individual Ru adatom on Ru(0001) with a 25% monolayer coverage of I
functional: r2SCAN+rVV10
remark: this method missed its lab check on metal adatoms; functionals disagree on its spin; the slab's magnetism may be an artefact; the added element's arrangement is assumed
adsorption energy referenced to the isolated gas-phase atom (negative if bound): -4.917 eV

single Bi atom adsorbed on Os(0001)
functional: RPBE
remark: the same calculation in r2SCAN+rVV10 missed its lab check on metal adatoms
adsorption energy referenced to the isolated gas-phase atom (negative if bound): -3.708 eV

single Au atom adsorbed on Ta(100)
functional: RPBE
remark: the same calculation in r2SCAN+rVV10 missed its lab check on metal adatoms
adsorption energy referenced to the isolated gas-phase atom (negative if bound): -3.686 eV

isolated F atom adsorbed on the basal plane of single-layer 1T-HfSe2
functional: rev-vdW-DF2
remark: not checked against measurements
adsorption energy referenced to the isolated gas-phase atom (negative if bound): -3.459 eV

a single Co adatom on Mo(110) with Ti in a quarter of its top layer
functional: RPBE
remark: the same calculation in r2SCAN+rVV10 missed its lab check on metal adatoms; functionals disagree on its spin; the added element's arrangement is assumed
adsorption energy referenced to the isolated gas-phase atom (negative if bound): -3.986 eV

a single Si adatom on bare GaAs(110)
functional: r2SCAN+rVV10
remark: not checked against measurements; the adatom is metastable, as it's lower once it enters or rearranges the surface
adsorption energy referenced to the isolated gas-phase atom (negative if bound): -2.840 eV

a single Mo adatom on two layers of pseudomorphic Ag on Pt(111)
functional: RPBE
remark: the same calculation in r2SCAN+rVV10 missed its lab check on metal adatoms; the added element's arrangement is assumed
adsorption energy referenced to the isolated gas-phase atom (negative if bound): -1.519 eV

a single Pt adatom on Cu(110)
functional: PBEsol
remark: the same calculation in r2SCAN+rVV10 missed its lab check on metal adatoms
adsorption energy referenced to the isolated gas-phase atom (negative if bound): -6.038 eV

a single Re adatom on bare MgO(100)
functional: rev-vdW-DF2
remark: the same calculation in r2SCAN+rVV10 missed its lab check on metal adatoms
adsorption energy referenced to the isolated gas-phase atom (negative if bound): -0.953 eV

a single Ru adatom on Ir(111) with a quarter monolayer of C
functional: PBEsol
remark: the same calculation in r2SCAN+rVV10 missed its lab check on metal adatoms; the added element's arrangement is assumed
adsorption energy referenced to the isolated gas-phase atom (negative if bound): -8.313 eV

graphene-supported single Sb adatom
functional: r2SCAN+rVV10
remark: not checked against measurements
adsorption energy referenced to the isolated gas-phase atom (negative if bound): -0.167 eV

single Al atom adsorbed on Ag(110)
functional: PBEsol
remark: the same calculation in r2SCAN+rVV10 missed its lab check on metal adatoms
adsorption energy referenced to the isolated gas-phase atom (negative if bound): -3.699 eV

isolated Na atom adsorbed on the basal plane of single-layer 1T-HfS2
functional: PBEsol
remark: the same calculation in r2SCAN+rVV10 missed its lab check on metal adatoms
adsorption energy referenced to the isolated gas-phase atom (negative if bound): -2.452 eV

a single Mo adatom on Al(111) under 3% of biaxial compression
functional: r2SCAN+rVV10
remark: this method missed its lab check on metal adatoms; the adatom is metastable, as it's lower once it enters or rearranges the surface; functionals disagree on its spin
adsorption energy referenced to the isolated gas-phase atom (negative if bound): -2.652 eV

isolated Al adatom on monolayer WSe2 under 1.5% biaxial tensile strain
functional: HSE06+D3(BJ)//r2SCAN+rVV10
remark: the same calculation in r2SCAN+rVV10 missed its lab check on metal adatoms; the program warned about an electronic state; may depend on the cell and k-mesh
adsorption energy referenced to the isolated gas-phase atom (negative if bound): -1.251 eV

a single Ag adatom on hydroxylated α-Al2O3(0001), with 15.3 bridging OH per nm²
functional: rev-vdW-DF2
remark: the same calculation in r2SCAN+rVV10 missed its lab check on metal adatoms
adsorption energy referenced to the isolated gas-phase atom (negative if bound): -0.472 eV
adsorption energy from the free atom, in one structure with a surface group's bond to H opened: 0.698 eV

a single Si adatom on Hf(0001)
functional: RPBE
remark: not checked against measurements; the slab's magnetism may be an artefact
adsorption energy referenced to the isolated gas-phase atom (negative if bound): -4.640 eV

a single Zr adatom on Zn(0001)
functional: PBEsol
remark: the same calculation in r2SCAN+rVV10 missed its lab check on metal adatoms
adsorption energy referenced to the isolated gas-phase atom (negative if bound): -4.482 eV

single Au atom adsorbed on monolayer MoSe2
functional: HSE06+D3(BJ)//r2SCAN+rVV10
remark: the same calculation in r2SCAN+rVV10 missed its lab check on metal adatoms
adsorption energy referenced to the isolated gas-phase atom (negative if bound): -1.025 eV

isolated Ta adatom on Co(0001) under 1.5% biaxial tensile strain
functional: RPBE
remark: the same calculation in r2SCAN+rVV10 missed its lab check on metal adatoms
adsorption energy referenced to the isolated gas-phase atom (negative if bound): -6.037 eV

individual chromium atom on otherwise adsorbate-free NiSi(010) (Pnma indexing, smallest lattice constant b)
functional: rev-vdW-DF2
remark: the same calculation in r2SCAN+rVV10 missed its lab check on metal adatoms; the adatom is metastable, as it's lower once it enters or rearranges the surface; the thin slab distorts; the surface is metastable, as it has a lower form
adsorption energy referenced to the isolated gas-phase atom (negative if bound): -3.819 eV

single Zr atom adsorbed on Rh(111)
functional: PBEsol
remark: the same calculation in r2SCAN+rVV10 missed its lab check on metal adatoms
adsorption energy referenced to the isolated gas-phase atom (negative if bound): -8.209 eV

isolated Ni adatom on W(110) under 3% biaxial compressive strain
functional: r2SCAN+rVV10
remark: this method missed its lab check on metal adatoms
adsorption energy referenced to the isolated gas-phase atom (negative if bound): -4.726 eV

a single Ni adatom on Au(111) under 3% of biaxial compression
functional: PBEsol
remark: the same calculation in r2SCAN+rVV10 missed its lab check on metal adatoms; the adatom is metastable, as it's lower once it enters or rearranges the surface
adsorption energy referenced to the isolated gas-phase atom (negative if bound): -3.474 eV